RhZnSb in F-43m, Bi substituting for Sb, 1 in 8 | rMS-RPBEl (remark: doubtful: it includes the strain energy of another functional's geometry) | substitution energy 0.72 eV
CrRuFeGe in #160, neutral antisite Ru on the Cr sublattice (Ru(Cr)), vs. pure elements, 32 atoms/cell | PBEsol | defect formation energy 1.56 eV
Sc3GaN in #221, neutral vacancy on the N sublattice (V(N)), vs. pure elements, 35 atoms/cell | HSE06 (remark: doubtful: it includes the strain energy of another functional's geometry) | defect formation energy 5.35 eV
SnPbTi2O6 in I4mm | r2SCAN | hole mass (harmonic mean over directions) 0.645 m_e | median energy of the optical transitions 6.426 eV | energy of mixing from PbTiO3 and SnTiO3 in the P4mm structure -2.939 meV/atom